Calculated properties

At the LDA level, Mn5Co (No. 65) (remark: doubtful) shows a N(E) within ~0.2 eV of EF of 1.295 states/eV per atom, a spin polarization ratio near the Fermi energy of -6.24 % and a maximum site-projected spin moment of 0.875 μ_B.

According to PBEsol, Co2Ru4Ni6Cu3 (No. 12) (-2.25% uniaxial strain along [010], other dimensions held) has a mean nearest-neighbour (NN) spacing of 2.472 Å, a shortest Co nearest-neighbour distance of 2.477 Å and a first-shell Co bond distance (max.) of 2.551 Å.